formula; space group; case; method; remark; result
Li2CuSn2; I41/amd; (001) surface, 9.6 Å film; SG4; -; theoretical bandgap 0.00 eV
Cr1 I3 Rb1; P-1; neutral Cr vacancy (V_Cr) (site 2 of 2), 30 atoms/cell; PBEsol; -; "average outward relaxation of the first-neighbor shell around the defect 0.177 Å; largest displacement magnitude among host-lattice atoms 0.333 Å"
Fe1 Ga1 V1(1 1 0); I4mm; 18.1 Å thick film; HSE03; -; DOS within ~0.2 eV of EF 0.535 states/eV per atom
Nb1 Ni2(0 0 1); I4/mmm; 7.8 Å thick film; PBEsol; -; E_surf 2.72 J/m^2
La1 O6 Sr2 Ta1; P2_1/c; neutral Sr vacancy (V_Sr), 40 atoms/cell; HSE06; doubtful: two programs disagree under PBEsol; "theoretical largest gap near EF 2.892 eV; maximum site-projected spin moment 0.682 μ_B"
Cu2 Ni6 Pb11 Sn1; Pm; -; r²SCAN; -; theoretical bandgap 0.00 eV
MoP; P-6m2; -; optB86b-vdW; -; DOS within ~0.4 eV of EF 0.413 states/eV per atom
ScSe (scandium monoselenide); P-6m2; (11-20) surface plane, 5.4 Å thick film; rMS-RPBEl; doubtful: it includes the strain energy of another functional's geometry; E_surf 0.75 J/m^2